We ran r²SCAN+rVV10 on GeHgSe$_2$ (space group R3m) and found that its lowest optical phonon frequency at Γ (imaginary shown as negative) is 34.67 cm^-1. We ran GGA-PBEsol on Si$_3$CGe$_2$ (space group I-4m2) (-3.6% strain along [110], no Poisson relaxation) and found that its lowest optical phonon frequency at Γ (imaginary shown as negative) is 73.03 cm^-1.